Computed values

transition-state theory on r²SCAN+rVV10 predicts that the reaction [C4H9S]* + HfCl4 → Cl* + [C4H9S]HfCl3 at a full inhibitor layer of butanethiol (bound by BuSH → C4H9S* + ½ H2; 5.6 per nm²), less one molecule per cell, on bare Cu(110) (1.08 nm² cell, gas at 10 Pa) (remark: not checked against measurements; from a constrained structure, not a true saddle; the products lie above the transition state; the top may be a constrained point on the way into the layer; with estimated vibrations) has an Arrhenius Ea of the reaction from the adsorbed state at 250 °C of 0.60 eV, a log10 of the frequency factor for reaction of the adsorbed molecule in s⁻¹ at 250 °C of 12.6, a log k (base 10, k in s⁻¹) for the surface reaction from the adsorbed state at 250 °C of 6.9 and a lg of the reactive collision probability at the surface at 250 °C of -6.1.
transition-state theory on r²SCAN+rVV10 gives the reaction OH* + Si(nBu)(OH)3 → C4H11O3Si* + H2O (Si(nBu)(OH)3 = butyltrihydroxysilane) on amorphous SiO2 with 4.1 OH/nm² (1.45 nm² cell, gas at 10 Pa) (remark: this method missed its lab check on sticking probabilities; a higher saddle may lie on the way; one patch of a glass that a learned potential made; the adsorbed and transition states count from slightly different forms of the surface; the reference surface relaxed to a lower form; the slab has a lower form) a log10 of the frequency factor for reaction of the adsorbed molecule in s⁻¹ at 250 °C of 11.8 and a log k (base 10, k in s⁻¹) for the surface reaction from the adsorbed state at 250 °C of 0.3.
transition-state theory on optB88-vdW//r²SCAN+rVV10 gives the reaction C8H20NSi* + H2 → SiMe2(nBu)(NMe2) + H* at a full inhibitor layer of butyl(dimethylamino)dimethylsilane (bound by SiMe2(nBu)(NMe2) → SiC8H20N* + ½ H2; 2.0 per nm²) on bare tungsten(110) (1.48 nm² cell, gas at 10 Pa) (remark: r2SCAN+rVV10 missed its lab check on layers' densities and losses) an Arrhenius-form activation energy for release of the gaseous product from the surface at 250 °C of 0.92 eV and a log10 of the first-order rate constant for desorption of the gaseous product in s⁻¹ at 250 °C of 11.0.
r²SCAN+rVV10 gives tetraisopropoxohafnium adsorbed on O-terminated TiN(111) with 1 ML O on the sites of the next N layer and H on 1/3 of the O atoms (1.62 nm² cell) (remark: not checked against measurements) a molecular adsorption energy (negative if bound) of -2.86 eV.